Computed values

1. ZrNb2WN4 (zirconium niobium tungsten nitride) (space group P3m1, No. 156): DFT-r2SCAN lattice parameter a 2.978 Å, c-axis length 11.27 Å